Simulation summary

amorphous Si$_{46}$N$_{32}$C$_{26}$H$_{28}$ (SiCN:H, [H] = 21 at.%), one H2O molecule, bottleneck of one simulation box, ring composition Si11C5N6, nearest atom of the unperturbed glass 1.71 Å from the center, minimum guest–host separation r(H···H) = 1.60 Å by PBE0-D3(BJ) on r²SCAN+rVV10 geometries (remark: not checked against measurements; the glass is a bond-switching model; for the intact gas, which may also react with the glass) => overall permeation barrier along the optimal minimum-energy path (MEP) through the glass, referenced to the isolated gas species -0.06 eV, migration barrier from the lowest-energy site to the highest saddle point on the most favorable path through the glass 1.15 eV
the reaction cyclo[C(C(CH2)2)CCHC(CH3)CHCH]* + O* → cyclo[C(C(CH)(CH2))CCHC(CH3)CHCH]* + OH* on Ru(10-15) by RPBE//rev-vdW-DF2 (remark: not checked against measurements) => reaction energy for separately adsorbed reactants and products -0.05 eV
low-density amorphous structure of InGaZnO$_{4}$ at 4.75 grams per cubic centimetre, O atom (bonded to 2 In and 1 Zn; 2.92 Å from the defect) at an O vacancy (charge 0; the missing O was bonded to 2 In, 1 Ga and 1 Zn; nearest metals Zn at 1.8 Å, Ga at 1.9 Å, In at 2.6 Å, In at 2.6 Å and Ga at 3.3 Å) by HSE06 on r²SCAN geometries (remark: such values missed their lab check; a learned potential made the glass; the sign means little, as η is near 1) => C_Q (e²qQ/h) of ¹⁷O 5.32 MHz
OH-terminated amorphous HfO$_{2}$ (6.7 OH nm⁻²), reaction O-H* + BCl3 → O-BCl2* + HCl, surface cell area 1.19 nm², p = 10 Pa by transition-state theory on rev-vdW-DF2//r²SCAN+rVV10 (remark: this method missed its lab check on sticking probabilities; includes a surface proton's move; one patch of a glass that a learned potential made; the products lie above the transition state; the saddle covers only an earlier part of the step; with estimated vibrations) => Arrhenius E$_{a}$ of the reaction from the adsorbed state at 250 °C 0.34 eV, log10 of the forward rate constant from the adsorbed state (s⁻¹) at 250 °C 9.9
C/Rh(111), 1.8 C/nm², most stable site by RPBE on rescaled rev-vdW-DF2 geometries (remark: the same calculation in rev-vdW-DF2 missed its lab check on pure metals) => formation energy of adsorbed carbon from CH$_{4}$(g) with 2 H$_{2}$(g) as byproduct (negative means exothermic) 1.67 eV
a-Si$_{3}$N$_{4}$ with 4.3 NH$_{2}$/nm² and 4.3 NH/nm², reaction [C5HF6O2]* + Ru(EtCp)2 → EtCp* + [C5HF6O2]Ru(EtCp) (Ru(EtCp)2 = bis(ethylcyclopentadienyl)ruthenium) at a full inhibitor layer of hexafluoroacetylacetone (enol) (bound by Hhfac + NH2* → C5HO2F6* + NH3; 1.7 per nm²), surface cell area 1.16 nm², p = 10 Pa by transition-state theory on rev-vdW-DF2//r²SCAN+rVV10 (remark: not checked against measurements; from a constrained structure, not a true saddle; its edge-sharing tetrahedra may be unusually reactive; one patch of a glass that a learned potential made; the final products' energy is unknown; the slab has a lower form; with estimated vibrations) => base-10 logarithm of the per-site net rate in s⁻¹ at 150 °C, assuming no competing reactions -55.5, base-10 logarithm of the per-site net rate in s⁻¹ at 250 °C, assuming no competing reactions -45.2, base-10 logarithm of the per-site net rate in s⁻¹ at 350 °C, assuming no competing reactions -38.1
amorphous In-Ga-Zn oxide (In:Ga:Zn = 2:1:3), Zn atom (bonded to 4 O at 1.92 to 2.07 Å) (the 3rd highest in coupling of 3 such), defect-free, quenched sample 2 by r²SCAN with semicore states (remark: such values missed their lab check; a learned potential made the glass) => nuclear quadrupole coupling constant C_Q of ⁶⁷Zn 16.1 MHz
GaAs, point defect Be$_\text{Ga}$, charge -1, Td symmetry, local vibrational mode: the only one, 3-fold degenerate by RPBE at r²SCAN's lattice => harmonic frequency calculated in the 64-atom host supercell with one k-point 491 cm^-1
reaction Ti(CH3)CpCl2* → TiCpCl2* + CH3* on Al-terminated Al3Ti(110) by RPBE//rev-vdW-DF2 (remark: this method puts whole depositions too far uphill) => reaction energy for separately adsorbed reactants and products -1.03 eV
CHCHCHC* dissociation to CCHCHC* + H* on the IrAl(110) surface exposing both Al and Ir by r²SCAN+rVV10//rev-vdW-DF2 (remark: not checked against measurements) => reaction energy for separately adsorbed reactants and products -0.38 eV
aqueous half-reaction [CeCl2(H2O)6]²⁺ + H2O + e⁻ ⇌ [CeCl2(H2O)7]⁺ by LC-ωPBE-D3(BJ)/SMD//B3LYP-D4 with no outer waters and a literature proton hydration energy (remark: the same calculation in ωB97M-V/SMD missed its lab check; the method's mean absolute error on like measurements is 0.44 V) => standard reduction potential on the SHE scale 2.54 V
zinc-blende Si$_{0.5}$Ge$_{0.5}$ (F$\bar{4}$3m, no. 216), point defect B$_\text{i}$, chemically ordered alloy, total spin moment of 0 μ_B in the +1 charge state and 1 μ_B in the 0 charge state, with the +1 state in a metastable geometry by DD-r²SCAN (remark: one charge is never the lowest (negative U); such values missed their lab check) => free-to-bound emission linewidth at 0 K (hole capture in charge state 0) 0.14 eV
tetragonal (P42/nmc) ZrO$_{2}$ doped with 9.38 at.% Ti (cation basis), fully relaxed Zr$_{29}$Ti$_{3}$O$_{64}$ supercell, one special quasi-random structure by PBEsol (remark: not checked against measurements; the cell is held, and may deform if free) => mean high-frequency relative permittivity 5.67
clean Si(001)-(2×1) surface, ε$_{xx}$ = ε$_{yy}$ = −1.5%, reaction C (adatom) + Si (top layer) → C (top layer) + Si (adatom) (incorporation of an adatom), surface cell area 2.29 nm² by r²SCAN+rVV10 => d$_{avg}$(C–host) for the C adatom's bonds 1.81 Å, mean carbon–host bond length with carbon in the outermost layer 1.84 Å
α-cristobalite SiO$_{2}$(101) with 4.9 Q3 silanols (single Si-OH) per nm², reaction O-Hf(NEt2)3* + O → O-Hf(NEt2)2(NEtCHMe)* + OH (hydrogen abstraction by a radical; following O-H* + Hf(NEt2)4 → O-Hf(NEt2)3* + HNEt2; the grafted Hf is bonded to one O and one OH of the surface), surface cell area 1.63 nm² by ωB97M-V//r²SCAN+rVV10 (remark: not checked against measurements) => reaction energy ΔE, separated reactants → separated products -0.52 eV
aqueous equilibrium [La(H2O)9]³⁺ + C2H4O7P2⁴⁻ ⇌ [La(C2H4O7P2)(H2O)5]⁻ + 4 H2O, ligand, in any protonation state: 1-hydroxyethane-1,1-diphosphonate by LC-ωPBE-D3(BJ)/SMD//B3LYP-D4 with no outer waters (remark: the same calculation in ωB97M-V/SMD missed its lab check; the method's mean absolute error on like measurements is 8.8 log units) => log10 of the association constant at 25 °C 29.3
N on O's site in amorphous In-Ga-Zn oxide (In:Ga:Zn = 4:1:1), at an O site originally bonded to Ga at 1.98 Å, Zn at 2.05 Å, In at 2.11 Å, In at 2.21 Å by r2SCAN (remark: a learned potential made the glass; not checked against measurements, and a related check on crystals missed; a single hole may be bound too weakly; one site in one model; may include the glass's own relaxation; includes a lasting rearrangement of the glass) => (+/0) defect level below the bottom of the conduction band 0.24 eV, (+/0) defect level above the top of the valence band 1.03 eV
*SiH$_{2}$Br$_{2}$ → *SiHBr$_{2}$ + *H over Mo(111) by optB88-vdW//rev-vdW-DF2 (remark: the same calculation in rev-vdW-DF2 missed its lab check; it probably has a faster way to split; the saddle is mainly another motion than the bond's breaking; further bonds break past the saddle) => intrinsic activation energy of the surface step, from the adsorbed reactant 0.03 eV, TS energy vs. gas-phase reactant -0.91 eV
LaBr$_{2}$⁻ formation by electron attachment to gas-phase LaBr$_{3}$ with loss of a neutral bromine atom by r²SCAN-D4//ωB97X-D3(BJ) (remark: not checked against measurements) => 0 K thermochemical threshold energy 3.36 eV
GaN, point defect Pt$_\text{Ga}$, overall spin moment 2 μB when the defect charge is -1, 1 μB when it is -2 by DD-r²SCAN (remark: such values missed their lab check) => reorganization energy in charge state -1, from the optimized geometry of charge state -2 0.87 eV, Huang–Rhys S of the final charge state -1 after a vertical transition at the geometry of charge state -2 42, effective phonon energy ħΩ in charge state -1, along the -1/-2 configuration coordinate 18 meV, reorganization energy in charge state -2, from the optimized geometry of charge state -1 0.74 eV, Huang–Rhys S of the final charge state -2 after a vertical transition at the geometry of charge state -1 40, effective phonon energy ħΩ in charge state -2, along the -1/-2 configuration coordinate 15 meV
ionization equilibrium [Al(C$_{6}$H$_{6}$O$_{7}$)(H$_{2}$O)$_{3}$]⁺ ⇌ H⁺ + [Al(C$_{6}$H$_{5}$O$_{7}$)(H$_{2}$O)$_{3}$] in aqueous media, ligand, in any protonation state: citrate by LC-ωPBE-D3(BJ)/SMD//B3LYP-D4 with no outer waters and a literature proton hydration energy (remark: the same calculation in ωB97M-V/SMD missed its lab check; the method's mean absolute error on like measurements is 4.1 log units) => pK_a at 25 °C 0.5
atomic O adsorbed on hydroxylated wurtzite ZnO(10-10), with 3.0 terminal OH, 3.0 bridging OH and 3.0 H2O per nm², coverage of 0.75 nm⁻² by RPBE-D3//r²SCAN+rVV10 (remark: not checked against measurements; at best metastable, as a reacted form is lower in r2SCAN+rVV10; a bond of the surface opens) => E$_{ads}$ (negative for stable adsorption) -1.71 eV, E$_{ads}$ (vs. ½ O$_{2}$) 1.19 eV
LaCu$_{2}$Ge$_{2}$ (I4/mmm, no. 139), r2SCAN-relaxed structure by r²SCAN + Boltzmann transport with a constant mean free path (remark: this method missed its lab check) => Hall carrier concentration n$_{H}$ at 295 K (from the magnitude of the mean R$_{H}$) 1.77 ×10²² cm⁻³, Hall mobility at 295 K divided by the mean free path in nm 2.26 cm² V⁻¹ s⁻¹
bare Cu(111) versus amorphous HfO2 with 6.7 OH per nm², initial uptake of (cyclopentadienyl)tris(dimethylamido)hafnium after the inhibitor methanethiol (100 Pa; a layer with a one-molecule gap in each cell wherever it stays), precursor at 10 Pa by transition-state theory on optB88-vdW//r²SCAN+rVV10 (no better than guessing on published processes) (remark: r2SCAN+rVV10 missed its lab check on sticking probabilities; first steps on ideal surfaces, not a film's selectivity; one patch of a glass that a learned potential made; this approach missed its lab check on selectivity; uptake on HfO2 may be too low) => log10[uptake rate on Cu(111) / uptake rate on HfO$_{2}$] at 150 °C -5.5
*OCHC(O)O → *CHC(O)O + *O over Cu(111) by r²SCAN+rVV10//rev-vdW-DF2 (remark: not checked against measurements) => reaction energy for separately adsorbed reactants and products 0.57 eV
the reaction TaCp(CO)* → Ta(CO)* + (Cp)* on Si-terminated TaSi2(10-12) by RPBE//rev-vdW-DF2 (remark: the surface itself rearranges; the barrier may be too low, as DFT didn't follow the whole path; a much lower path may exist; DFT didn't follow the whole path) => intrinsic activation energy of the surface step, from the adsorbed reactant 3.18 eV
gas-phase DEA channel Pd(allyl) + e⁻ → allyl⁻ + Pd by ωB97M-V//ωB97X-D3(BJ) (remark: not checked against measurements) => 0 K thermochemical threshold energy 0.97 eV
OH-terminated amorphous Ta$_{2}$O$_{5}$ (4.7 OH nm⁻²), reaction [C4H9S]* + Ru(EtCp)2 → EtCp* + [C4H9S]Ru(EtCp) (Ru(EtCp)2 = bis(ethylcyclopentadienyl)ruthenium) at a full inhibitor layer of butanethiol (bound by BuSH + OH* → C4H9S* + H2O; 3.1 per nm²), surface cell area 1.27 nm², p = 10 Pa by transition-state theory on ωB97M-V//r²SCAN+rVV10 (remark: not checked against measurements; from a constrained structure, not a true saddle; one patch of a glass that a learned potential made; the slab has a lower form; with estimated vibrations) => log10 of the forward rate constant from the adsorbed state (s⁻¹) at 250 °C -18.5
CH$_{3}$Cl* -> CH$_{3}$* + Cl* on γ-TiAl(110) with Al termination by optB88-vdW//rev-vdW-DF2 (remark: the same calculation in rev-vdW-DF2 missed its lab check; the program warned about an electronic state) => intrinsic activation energy of the surface step, from the adsorbed reactant 0.74 eV, TS energy vs. gas-phase reactant 0.38 eV
the aqueous cleavage of the Sn-O bond of Sn(OH)3-OZn(OH)(H2O)2 (a cluster model of an oxide of In, Ga, Zn or Sn, such as IGZO or ITO) by acid hydrolysis with H3O⁺, 3 further explicit waters, etchant at 1 mol/L, hydrolysis by ωB97M-V/C-PCM//B3LYP-D4 (remark: this method missed its lab check; the change with temperature is unreliable; the metal has fewer neighbors than in many solids, so may react far more easily than its film; the metal may hold too few waters; ωB97M-V's barriers on metals are below measured ones; forms with a further bridge, which can be much lower, were left out) => log10 of the Eyring rate constant per bond (s⁻¹) at 80 °C and 1 M etchant 0.8, log10 of the Eyring rate constant per bond (s⁻¹) at 160 °C and 1 M etchant 3.0
third intermediate in the aqueous cleavage of the Zr-O bond of ZrF3-OZr(OH)3 (a cluster model of ZrO2) by HF2⁻, 3 further explicit waters, etchant at 1 mol/L, a path on which the metal first binds the new group; at this point: with the bond whole and a new group other than water on the metal by B3LYP-D4/C-PCM => Zr–O distance to the leaving group 2.168 Å
rhombohedral Sb$_{2}$Te$_{3}$ (R$\bar{3}$m, no. 166), point defect C$_\text{Sb}$ by DD-RSH-CAM (remark: an unsure finite-size correction; spin-orbit coupling matters here, and is left out; a charge may not be stable; this method missed its lab check) => (+/0) defect level above the top of the valence band 0.01 eV, (+/0) defect level below the bottom of the conduction band 0.27 eV, (0/-) defect level above the top of the valence band 0.13 eV, (0/-) defect level below the bottom of the conduction band 0.15 eV